Bi2 Cl1 Gd1 O4 in No. 123, -1% biaxial strain in the (001) plane
functional: MACE-MPA-0 (machine-learned potential)
remark: without LO-TO splitting
ω$_{max}$(Γ): 521 1/cm

Ga3Al3P4As2 in P3m1
functional: PBEsol
remark: without LO-TO splitting
ω$_{max}$(Γ): 457 1/cm

Ba1 H1 I1 Se1 in No. 186
functional: SevenNet-0 (machine-learned potential)
remark: without LO-TO splitting
ω$_{max}$(Γ): 2462 1/cm

Ca1 In1 Zn3 in No. 107
functional: MACE-MPA-0 (machine-learned potential)
remark: without LO-TO splitting
ω$_{max}$(Γ): 161 1/cm